YGa2Cu3O6 (yttrium gallium copper oxide) [C2/m] was studied in DFT (PBEsol) (remark: doubtful: it relaxed to a cell whose proportions differ from the given one's by over 8%), where its computed electronic band gap equals 1.3 eV. Within HSE12s, TaN2F4 [P-1] (ε_[001] = -3%, uniaxial) is found to have a computed electronic band gap of 0.0 eV. Measurements on unstrained TiAl3 (phase not stated) find a band gap of 0 eV (metallic, no gap). Within DFT (PBEsol), L12 titanium trialuminide ((001) in-plane biaxial strain of -0.5%) is found to have a computed electronic band gap of 0.0 eV. Within HISS, Y3ScO6 (yttrium scandium oxide) [R-3] is found to have a computed electronic band gap of 7.0 eV. Zr4Ni4AlGaSb2 [I-4] was studied in HSE06 hybrid DFT, where its computed electronic band gap equals 0.8 eV. In the lab, AuSn (B8_1, P63/mmc) shows a band gap of 0 eV (a metal, no gap). AuSn intermetallic [Cmcm] was studied in LAK, where its computed electronic band gap equals 0.0 eV. MnIrGa [I4mm] (on the lattice of MnCoGa) was studied in HSE12s, where its computed electronic band gap equals 0.0 eV. Within r2SCAN meta-GGA, RhCu2 intermetallic [C2/m] is found to have a computed electronic band gap of 0.0 eV. Within HSE12s, Ti2Nb2SeS [Imma] is found to have a computed electronic band gap of 0.0 eV. MoV2 intermetallic [I4_1/amd] was studied in HISS, where its computed electronic band gap equals 0.0 eV. Within HSE06 hybrid DFT, BeInAlSe4 (beryllium indium aluminum selenide) [I-4] is found to have a computed electronic band gap of 2.5 eV. Within SCAN0, AlNbO4 [P2/c] (-1% biaxial strain in the (100) plane) is found to have a computed electronic band gap of 5.9 eV. Within DFT (PBEsol), CoPb2 [I4/mcm] is found to have a computed electronic band gap of 0.0 eV. SrAuF5 (strontium gold fluoride) [P-1] was studied in HSE06 hybrid DFT, where its computed electronic band gap equals 4.4 eV. SrSnSeO6 [P312] (lattice fixed to that of CaSnSeO6) was studied in r2SCANh, where its computed electronic band gap equals 4.1 eV. MgZnCdS3 (magnesium zinc cadmium sulfide) [P1] was studied in r2SCAN meta-GGA, where its computed electronic band gap equals 2.6 eV. Within PBEsol+DMFT, CoTeI [Pmmn] (+1.6% uniaxial strain along [100]) is found to have a computed electronic band gap of 0.0 eV. Within rev-vdW-DF2, LaMo5 intermetallic [P4/mmm] is found to have a computed electronic band gap of 0.0 eV. In2ScAsS3 [Cm] was studied in SCAN+rVV10, where its computed electronic band gap equals 1.2 eV. Within PBEsol+DMFT, Ni3Ag3O4 (nickel silver oxide) [R-3m] is found to have a computed electronic band gap of 0.0 eV. Within HSE06 hybrid DFT, SrLaN4 (strontium lanthanum nitride) [C2] is found to have a computed electronic band gap of 0.0 eV. Within MGGAC, Mg2In2S2Se3 [P-3m1] is found to have a computed electronic band gap of 1.9 eV. Within HISS, Ti2VAu intermetallic [P4_2/mmc] is found to have a computed electronic band gap of 0.0 eV. Ti2Se (titanium selenide) [P4/nmm] (lattice fixed to that of Zr2Se) was studied in HSE06 hybrid DFT, where its computed electronic band gap equals 0.0 eV. Al4P3As [P-4m2] (ε_[100] = +0.8%, uniaxial) was studied in r2SCAN meta-GGA, where its computed electronic band gap equals 1.7 eV. Within HISS, MgHg3RhNi intermetallic [C2/m] is found to have a computed electronic band gap of 0.0 eV. Y2TeSe [R3m] (-1.5% uniaxial strain along [11-20]) was studied in DFT-LDA, where its computed electronic band gap equals 0.0 eV. SnPbGeSi [I2_12_12_1] was studied in r2SCAN meta-GGA, where its computed electronic band gap equals 0.0 eV. Pb2GeSn [P3m1] ((0001) in-plane biaxial strain of -0.8%) was studied in HSE06 hybrid DFT, where its computed electronic band gap equals 0.0 eV. Within r2SCAN+rVV10, PbAtI [Cm] is found to have a computed electronic band gap of 2.2 eV. In experiments on HfO2 (phase not stated), the band gap is 5.68 eV (approximate value). Within HSE06 hybrid DFT, hafnium oxide (HfO2) [Pbcn] is found to have a computed electronic band gap of 6.4 eV. Nb5Fe [Cmmm] was studied in DFT (PBEsol), where its computed electronic band gap equals 0.0 eV.